Simulation summary

CCCC_ad → CCC_ad + Cad step on the Ru/Si-terminated RuSi(110) slab (CsCl-type lattice) by rev-vdW-DF2 (remark: not checked against measurements; the surface itself rearranges) -> reaction energy with each species adsorbed separately 0.10 eV
(101) surface of α-cristobalite SiO2 with a single-silanol density of 4.9 nm⁻², C atom (in C4H10Al; bonded to 2 H, C and Al; C-C 1.54 Å, C-Al 1.96 Å) of the adsorbed product of the step O-H* + AlEt3 → O-AlEt2* + C2H6, coverage 0.61 per nm² by r2SCAN ΔSCF on r2SCAN+rVV10 geometries (remark: its lab check passed, but had no case like this; the product may have lower forms) -> C 1s BE (vs. E_vac of the adsorbate-free surface, one-point calibration to experiment) 288.60 eV
surface reaction CH3NC_ads → CH2NC_ads + H_ads on single-crystal Ni(111) by r2SCAN+rVV10//rev-vdW-DF2 (remark: not checked against measurements) -> reaction energy with each species adsorbed separately 0.45 eV
Si in Fd-3m, interstitial Si at the 30° Shockley partial, Burgers vector 1/6⟨112⟩, line along ⟨110⟩, glide plane (111), core structure: glide set, with its core atoms paired along the line, one defect per 15.4 Å of line by r²SCAN (remark: this method missed its lab check) -> Eb to the dislocation (Eb > 0 attractive), EF − E_VBM = 0.14 eV 1.02 eV, Eb to the dislocation (Eb > 0 attractive), EF − E_VBM = 0.73 eV 1.63 eV
HCl* on Si-terminated NbSi2(10-12) by RPBE//rev-vdW-DF2 (remark: the same calculation in rev-vdW-DF2 missed its lab check) -> surface binding energy of the adsorbate, Eb (negative if bound) 0.02 eV
the gas-phase reaction AlCpCl2 → AlCpCl + Cl by r2SCAN-D4//PBE0-D3(BJ) (remark: not checked against measurements) -> reaction enthalpy ΔrH at T = 298 K 463.8 kJ/mol
amorphous InGaZnO4, O atom (bonded to 2 In and 1 Ga; to 1 In and 2 Ga without the defect; 2.09 Å from the defect) at an O vacancy (charge +2; the missing O was bonded to 1 In and 2 Ga; nearest metals In at 2.1 Å, Ga at 2.6 Å, Ga at 2.7 Å, Ga at 2.8 Å and Zn at 3.0 Å) by HSE06 on r2SCAN geometries (remark: such values missed their lab check; a learned potential made the glass; includes a lasting rearrangement of the glass) -> C_Q (e²qQ/h) of ¹⁷O 5.92 MHz
Al(C2H5)2F adsorbed on Al-terminated γ-TiAl(110) by r2SCAN+rVV10//rev-vdW-DF2 (remark: the same calculation in rev-vdW-DF2 missed its lab check; the slab's lower magnetic state isn't used) -> surface binding energy of the adsorbate, Eb (negative if bound) -1.86 eV, formation energy ΔEf with respect to solid aluminum and gaseous CH4, HF and H2 -0.04 eV
Ne + Ta system (two neutral atoms in free space), lowest electronic state found, relative to the separate atoms by scalar-relativistic Hartree-Fock (remark: not checked against measurements) -> interaction potential at an internuclear distance of 0.6 Å 580.3 eV, interaction potential at an internuclear distance of 0.7 Å 328.5 eV
the Σ5 (740)/(810)[001] asymmetric tilt grain boundary in fcc Cu by RPBE (remark: the same calculation in r2SCAN missed its lab check) -> grain boundary energy per unit area 0.823 J/m2
TaN in Fm-3m, in shear on (111) along [11-2], other stresses relaxed by RPBE (remark: in r2SCAN the structure is unstable, or nearly so, even before it's strained) -> true shear stress τ at γ = 14% 6.64 GPa
2×1-reconstructed clean Si(001), reaction Si3H8(g) → SiH(SiH3)2* + H* (dissociative adsorption) at the two atoms of one dimer (bare Ge and bare Ge), 2.36 nm² cell by transition-state theory on HSE06-D3(BJ)//r2SCAN+rVV10 (remark: r2SCAN+rVV10 missed its lab check on barriers) -> log10(k/s⁻¹) from the adsorbed state at 800 °C 9.2, log10(k/s⁻¹) from the adsorbed state at 1000 °C 9.5